Computed values

With PBEsol ΔSCF on r2SCAN+rVV10 geometries, we obtain for a C atom (in C5H9N2, which has no bond to the surface; bonded to H, C and N; one of 2 alike) of reacted 1,3-dimethylimidazol-2-ylidene (turned into C5H9N2 (with H from the slab, with no bond to the surface)) on a-SiO2 (4.1 OH/nm²) (coverage 0.69 per nm²) (remark: its lab check passed, but had no case like this; one small patch, and a learned potential made the glass; the surface is metastable, as it has a lower form; other products may be lower) a C 1s core ionization energy (relative to the vacuum level of the surface with no adsorbate, calibrated using one experimental peak) of 292.11 eV.